Computed values

Si-terminated tetragonal MoSi$_{2}$(112) with one Mo atom 3.1 Å below the surface replaced by Mg by rev-vdW-DF2 (remark: a host atom moved far off its site) -> height of Mg above the clean surface's top atoms -2.76 Å, displacement of Mg from the lattice site 0.32 Å, distance from Mg to the nearest Si 2.69 Å, distance from Mg to the nearest Mo 3.01 Å, Bader charge of Mg 1.54 e, largest displacement of a host atom 1.46 Å